Computed values

Within PET-OMat-S (machine-learned potential), GdPd$_{2}$P$_{2}$ [I4/mmm] (remark: without LO-TO splitting) is found to have a top optical phonon of 424 cm⁻¹.